Within ωB97M-V//ωB97X-D3(BJ), gaseous Ti(OiPr) (name: isopropoxotitanium) is found to have a Ti 4s character of the excess-electron orbital in the relaxed anion of 78 %, a fraction of the excess-electron orbital not spanned by the occupied free-atom shells at the anion equilibrium geometry of 17 % and a r_rms (added-electron orbital, anion at its optimized geometry) of 2.7 Å.
Within ωB97M-V//ωB97X-D3(BJ), gaseous Ti(NEt2) (name: (diethylamido)titanium) is found to have a Ti 4s character of the excess-electron orbital in the relaxed anion of 77 %, a Ti 3d character of the excess-electron orbital in the relaxed anion of 5 %, a fraction of the excess-electron orbital not spanned by the occupied free-atom shells at the anion equilibrium geometry of 17 % and a r_rms (added-electron orbital, anion at its optimized geometry) of 2.7 Å.
gaseous TiCp(NH2) (name: amido(cyclopentadienyl)titanium) was studied in ωB97M-V//ωB97X-D3(BJ) (remark: a ground state's spin is unsure; spin-contaminated; more diffuse functions might bind the anion more; the ion is at best metastable), where its Ti 4s character of the excess-electron orbital in the relaxed anion equals 41 %, its Ti 3d character of the excess-electron orbital in the relaxed anion equals 12 %, its fraction of the excess-electron orbital not spanned by the occupied free-atom shells at the anion equilibrium geometry equals 43 % and its r_rms (added-electron orbital, anion at its optimized geometry) equals 3.8 Å.
Within ωB97M-V//ωB97X-D3(BJ), gaseous TiMe2 (name: dimethyltitanium) (remark: spin-contaminated) is found to have a Ti 4s character of the excess-electron orbital in the relaxed anion of 49 %, a Ti 3d character of the excess-electron orbital in the relaxed anion of 20 %, a fraction of the excess-electron orbital not spanned by the occupied free-atom shells at the anion equilibrium geometry of 26 % and a r_rms (added-electron orbital, anion at its optimized geometry) of 2.9 Å.
gaseous TiMeF (name: fluoro(methyl)titanium) was studied in ωB97M-V//ωB97X-D3(BJ), where its Ti 4s character of the excess-electron orbital in the relaxed anion equals 57 %, its Ti 3d character of the excess-electron orbital in the relaxed anion equals 23 %, its fraction of the excess-electron orbital not spanned by the occupied free-atom shells at the anion equilibrium geometry equals 17 % and its r_rms (added-electron orbital, anion at its optimized geometry) equals 2.5 Å.
gaseous TiCl(NH2) (name: amidochlorotitanium) was studied in ωB97M-V//ωB97X-D3(BJ), where its Ti 4s character of the excess-electron orbital in the relaxed anion equals 57 %, its Ti 3d character of the excess-electron orbital in the relaxed anion equals 34 %, its fraction of the excess-electron orbital not spanned by the occupied free-atom shells at the anion equilibrium geometry equals 8 % and its r_rms (added-electron orbital, anion at its optimized geometry) equals 2.3 Å.
gaseous TiH (name: titanium monohydride) was studied in ωB97M-V//ωB97X-D3(BJ), where its Ti 4s character of the excess-electron orbital in the relaxed anion equals 63 %, its H 1s character of the excess-electron orbital in the relaxed anion equals 9 %, its Ti 3d character of the excess-electron orbital in the relaxed anion equals 6 %, its fraction of the excess-electron orbital not spanned by the occupied free-atom shells at the anion equilibrium geometry equals 22 % and its r_rms (added-electron orbital, anion at its optimized geometry) equals 2.8 Å.